DFT results

C2/c LuNbO4(110) on Pnnm CaBr2(110) / r2SCAN+rVV10 / work of separation: 0.706 J/m² / shortest distance across: 2.27 Å / interface dipole: -1.73 eV
Cmm2 V2MoO8(010) on F-43m ZnS(110) / r2SCAN+rVV10 / work of separation: 0.714 J/m² / shortest distance across: 1.96 Å / interface dipole: 0.458 eV
rhombohedral Ba₂NF(011̄2) covered by rhombohedral Cs₂O(0001), coincidence cell 3 / r2SCAN+rVV10 / work of separation: 0.194 J/m² / shortest distance across: 3.98 Å / interface dipole: -0.530 eV
L12 Ni₃Si(111) covered by hexagonal Mg(0001), coincidence cell 2 / r2SCAN+rVV10 / work of separation: 2.67 J/m² / shortest distance across: 2.44 Å / contact potential: -1.29 eV